TaTiSi4 [Amm2, #38] was studied in DFT-PBEsol, where its volume per atom equals 14 A^3/atom.